Computed values

an extra S atom in amorphous Ti42Si8N50, mean over cells, most stable site half filled in equilibrium with ideal triplet S2 gas by RPBE on rescaled r2SCAN geometries (remark: not checked against measurements; the glass itself settled at a site, which makes this unsure; a most stable site has a host atom moved to another place, and a lower one may have been missed; a cell of the glass isn't fully settled; a site's energy may be too low, if the glass itself settled; a learned potential made the glass) => log₁₀(P_gas/1 bar) at T = 25 °C -61.0, log₁₀(P_gas/1 bar) at T = 100 °C -46.8, log₁₀(P_gas/1 bar) at T = 400 °C -21.6
an extra He atom in amorphous Ta4N5, mean over cells, most stable site half filled in equilibrium with ideal He gas by r2SCAN (remark: not checked against measurements; a cell of the glass isn't fully settled; a learned potential made the glass) => log₁₀(P_gas/1 bar) at T = 25 °C 18.7, log₁₀(P_gas/1 bar) at T = 100 °C 16.2, log₁₀(P_gas/1 bar) at T = 400 °C 11.6